Computed values

Crystal & Symmetry & Theory & Computed excess of the optical onset over the energy gap [eV] & Direct absorption edge (α = 10 μm⁻¹) [eV] & Absorption coefficient at 589 nm from direct transitions [per μm] & Theoretical maximum power conversion efficiency of a 0.5 μm thick solar cell from direct absorption [%] \\
\hline
monoclinic Na$_{2}$PbCeSe$_{4}$ & #10 & r2SCAN+rVV10 shifted to the HSE06 gap & 0.34 & 2.12 & 9.3 & 24.0 \\
La3InCrS7 & P1 & r2SCAN shifted to the HSE06 gap & 0.10 & 4.24 & 0.00 & 9.5 \\
BaMgSn & Pnma & r2SCAN shifted to the HSE06 gap with spin–orbit coupling & 0.14 & 1.05 & 59 & 0.2 \\
Ba6Rh2AsBr3 & C2/m & r2SCAN+rVV10 shifted to the HSE06 gap & 0.26 & 1.77 & 33 & 25.8 \\